Cd5Zn5S8Se2 in Cm, Bi substituting for Se (site 2 of 2), 1 in 4 | hybrid DFT (HSE06) | theoretical widest gap near the Fermi level: 0.558 eV | theoretical gap between filled and empty levels: 0.000 eV
Sc5Pd4Au in P4/mmm | r2SCAN+SOC | theoretical band gap: 0.00 eV
InRuI₆ in C2, No. 5, free-standing 2D crystal, 1 layer thick | HSE06+D3(BJ) | largest spin moment on one atom: 0.897 μB
BiInAu₂Sn in P3m1, No. 156 | DFT (PBEsol) | density of states within about 0.4 eV of the Fermi level: 0.423 states/eV per atom
Bi₃Au₂ in P6₃/mmc, No. 194 | MACE-MPA-0 (machine-learned potential) | shear modulus (Hill average): 10.26 GPa | Young's modulus (Hill average): 29.15 GPa | elastic constant C11: 74.36 GPa | elastic constant C12: 57.30 GPa | elastic constant C13: 55.78 GPa | elastic constant C33: 67.28 GPa
Al₃CuNiCo in P4mm, No. 99 | DFT (PBEsol) | lowest optical phonon at the zone centre (negative if imaginary): 134.4 cm⁻¹
Mn3WO6 in R-3, Mo substituting for W (site 1 of 2), 1 in 4 | DFT (PBEsol) (remark: not the ground state) | net spin moment of the cell: 60 μB | largest spin moment on one atom: 4.337 μB | median energy of the optical transitions: 1.273 eV
Ba2Sr7 in P-31m, neutral Ba-on-Sr antisite (next to 2 Ba and 10 Sr), 27-atom cell | hybrid DFT (HSE06) (remark: doubtful) | theoretical gap between filled and empty levels: 0.087 eV
PtAu4 in I4/m | PET-MAD-S 1.6 (machine-learned potential) | volume: 17.3 Å³/atom
ZrHfCN in I4̄m2, No. 119, carbon-site phosphorus, site fraction 1/8 | optB88-vdW (remark: doubtful: it includes the strain energy of another functional's geometry) | substitution energy: 1.50 eV
Al₅Ba₅Si in P6̄m2, No. 187, barium-site strontium (5-fold site), site fraction 1/15 | DFT (PBEsol) | density of states within about 0.4 eV of the Fermi level: 0.500 states/eV per atom
Sr5Ga2 in C2/c, (001) surface, 12.1 Å film | SCAN+rVV10 | density of states within about 0.2 eV of the Fermi level: 1.124 states/eV per atom
InTiZr₂ in P4/mmm, No. 123 | r2SCAN+SOC | density of states within about 0.4 eV of the Fermi level: 1.046 states/eV per atom
Au₃Pd₂₃CuY₉ in Cm, No. 8 | DFT (PBEsol) | lattice constant a: 9.103 Å | lattice constant b: 15.92 Å | lattice constant c: 9.249 Å
Ti₃Cr₂CN₄ in R3m, No. 160, titanium-site vanadium (site 3 of 3), site fraction 1/12 | r2SCAN+rVV10 (remark: doubtful: it includes the strain energy of another functional's geometry) | substitution energy: 1.29 eV
CoNi4Cu2 in C2/m | EAM (force field) | bulk modulus: 163 GPa
LiScPdSn in F-43m, (110) surface, 9.1 Å film | HISS+SOC (remark: doubtful: so small a gap may close between the k-points) | theoretical band gap: 0.04 eV
Ga₂InP₂Sb in Cm, No. 8 | vdW-DF-cx | theoretical widest gap near the Fermi level: 0.440 eV | theoretical gap between filled and empty levels: 0.440 eV
PdSe₂ in Pa3̄, No. 205, palladium-site zinc, site fraction 1/8 | hybrid DFT (HSE06) | density of states within about 0.4 eV of the Fermi level: 0.421 states/eV per atom
MoNbSi(101̄0) surface in P6̄2m, No. 189, 11.9 Å thick film | hybrid DFT (HSE06) | theoretical band gap: 0.00 eV
Ag₅SrSe₄ in Immm, No. 71, neutral silver vacancy defect (4-fold site), 30-atom cell, chemical potentials of the pure elements | DFT (LDA) (remark: doubtful: it includes the strain energy of another functional's geometry) | formation energy: 0.64 eV
BaZn2Sb2 in Pnma | hybrid DFT (HSE06) | theoretical smallest direct gap: 0.294 eV
In₃AgAu₆ in P2₁/m, No. 11, neutral silver-on-indium antisite defect (next to 7 Au and 1 In), 40-atom cell, chemical potentials of the pure elements | SevenNet-0 (machine-learned potential) | formation energy: 0.60 eV
ScPdNi4 in F-43m | PET-OMat-S (machine-learned potential) | volume: 12.9 Å³/atom
YMg₅Ba₄ in P4/mmm, No. 123 | hybrid DFT (HSE06) | density of states within about 0.2 eV of the Fermi level: 0.688 states/eV per atom
orthorhombic MnCsO₄(001) surface, 4.0 Å thick film | hybrid DFT (HSE06) | theoretical smallest direct gap: 3.758 eV
AgPd₅ in Cmmm, No. 65 | DFT (PBEsol) | density of states within about 0.2 eV of the Fermi level: 1.475 states/eV per atom
NbTiHfN₃(112̄0) surface in P3m1, No. 156, 9.3 Å thick film | HSEsol+SOC (remark: doubtful: it includes the strain energy of another functional's geometry) | surface energy: 2.69 J/m2
In₂Cd₄CuNaS₈ in Amm2, No. 38 | SevenNet-l3i5 (machine-learned potential) | shear modulus (Hill average): 14.54 GPa | Young's modulus (Hill average): 39.79 GPa | highest zone-centre vibration of the computed cell: 315.2 cm⁻¹ | energy of mixing from NaCd2InS4 and CuCd2InS4 in the Fmm2 structure: 10.90 meV/atom | Poisson's ratio (Hill average): 0.368 | longitudinal speed of sound in a polycrystal: 4.072 km/s
CuCaAs(110) surface in I4₁md, No. 109, 5.8 Å thick film | r2SCAN+D3(BJ)-ATM+SOC (remark: doubtful: it includes the strain energy of another functional's geometry) | surface energy: 0.99 J/m2
NiAl₄ in C2/m, No. 12 | DFT (r2SCAN) | density of states within about 0.4 eV of the Fermi level: 0.326 states/eV per atom
PdPt₂RhSc₄ in R3̄m, No. 166, neutral scandium vacancy defect (next to 3 Pd, 4 Pt and 1 Rh), supercell of 32 atoms | HSEsol | density of states within about 0.4 eV of the Fermi level: 0.462 states/eV per atom